Simulation summary

| Formula | Symmetry | System | Method | Remark | net magnetization [Bohr magnetons per atom] |
|---|---|---|---|---|---|
| PtCo$_2$Fe$_3$ | P$\bar{3}$m1 | lattice parameters set to Fe$_3$Co$_2$Ni values | WC | - | 2.01 |
| Ni$_2$CrZn$_5$O$_8$ | P4/mmm | - | HSEsol | - | 0.47 |
| SnGaFe$_4$Os$_2$ | Amm2 | - | rVV10 | - | 1.14 |
| UAg2Si2 | I4/mmm | - | HSEsol | - | 0.59 |
| InPdPtPr | P6$_3$mc | - | MS-PBEl | - | 0.56 |
| Co$_3$Ti$_5$ | P4/mmm | - | DFT-LDA | doubtful: the result may owe much to the strain of another method's geometry | 0.04 |
| ZnMn$_6$Ge | P$\bar{6}$m2 | - | BEEF-vdW | - | 0.85 |
| Ni$_6$CoPd | Pmm2 | - | TPSS | - | 0.75 |